compound, symmetry, case, functional, remark, result
NbB2, P6/mmm, "vacancy-mediated migration of gold, on Nb's site, paired with a vacancy of Nb", optB86b-vdW on r2SCAN geometries, not checked against measurements; activation energies built on it missed their lab check, "in-plane migration barrier, (001) plane 5.61 eV; upper limit on the migration energy for diffusion in all three dimensions 7.93 eV; highest saddle-point energy for solute jumps, relative to the most stable solute–vacancy pair 5.61 eV"
"N_3≡Ge configuration, Ge substituting for the dangling-bond Ga, near the interface of Si3N4 on the polar GaN faces", -, "0.6 Å into the GaN from interface 1, the Ga face, (0001), of GaN against Si3N4", r²SCAN, one site in one model; not checked against measurements, passivation reaction energy (negative if exothermic) exchanging atoms with Ge and α-Ga (Fermi level at mid-gap of GaN) 0.76 eV